Calculated properties

With r²SCAN with a full core hole, we obtain for an O atom (neighbours Zn at 1.90 Å (which has 4 O), Zn at 2.02 Å (4 O), In at 2.21 Å (5 O), In at 2.56 Å (6 O)) in low-density a-InGaZnO₄ (ρ = 5.24 g/cm³) (defect-free cell from quench 7, reconstructed into a lower-energy geometry, 1 eV spectral smearing, energy scale anchored to the experimental peak of ZnO) (remark: such values missed their lab check; a learned potential made the glass) an onset of the O K-edge absorption (where the cross-section reaches 0.25 Mb) of 531.45 eV, a centroid of the O K-edge absorption (over 528 to 548 eV) of 538.17 eV, a peak energy of the O K-edge absorption (1st of 2 peaks) of 533.4 eV and a peak energy of the O K-edge absorption (2nd of 2 peaks) of 537.0 eV.

Calculations on an O atom (neighbours Zn at 1.89 Å (which has 4 O), In at 2.06 Å (4 O), In at 2.30 Å (6 O), Zn at 2.43 Å (5 O)) in a-InZnO (In:Zn = 1:3) (melt-quench model no. 7, without defects, 1 eV smearing, energy calibration from the experimental ZnO peak position) with r²SCAN with a full core hole (remark: such values missed their lab check; a learned potential made the glass) yield an onset of the O K-edge absorption (where the cross-section reaches 0.25 Mb) of 530.85 eV, a centroid of the O K-edge absorption (over 528 to 548 eV) of 538.19 eV, a peak energy of the O K-edge absorption (1st of 4 peaks) of 533.4 eV, a peak energy of the O K-edge absorption (2nd of 4 peaks) of 536.5 eV, a peak energy of the O K-edge absorption (3rd of 4 peaks) of 540.9 eV and a peak energy of the O K-edge absorption (4th of 4 peaks) of 543.3 eV.